CdZn3S4 (Amm2) by SevenNet-l3i5 (machine-learned potential) => formation energy -0.71 eV/atom
Sc2Sb2S3Te3 (C2/m) by PBE+D3(BJ) => formation energy -0.87 eV/atom
CoRuNi2Ge4 (Pm) by GGA-PBEsol => formation energy -0.33 eV/atom
SnPb4SSe4 (C2/m) by optB88-vdW => formation energy -0.63 eV/atom